Computed values

r²SCAN on HSE06 geometries run on wurtzite GaN [P6_3mc], Cd dopant on a Ga site paired with a Cd dopant on a Ga site, charge +1, spin 3/2, about C1 symmetry, nucleus: Ga with 4 N at 1.94 Å, 5.18 Å from the atom with the most spin (remark: the isotropic part lacks core polarization; in a test radical the isotropic part was over 25% off the all-electron value) finished: Fermi contact term for ⁶⁹Ga = -21.5 MHz, b(⁶⁹Ga) (axial hf term, A∥ = a + 2b) = 0.41 MHz